When unstrained WSe2 (2H, P63/mmc) is measured, the smallest direct gap is 1.71 eV (77 K, A exciton transition energy, exciton binding not added).
Task: estimate the rev-vdW-DF2 result for 2H-tungsten diselenide ((0001) plane strained biaxially by +0.75%).
Answer: calculated smallest direct gap 1.426 eV

Task: estimate the HSE06 hybrid DFT result for PbRhTiLi [#216] (at 5 GPa).
Answer: calculated smallest direct gap 2.064 eV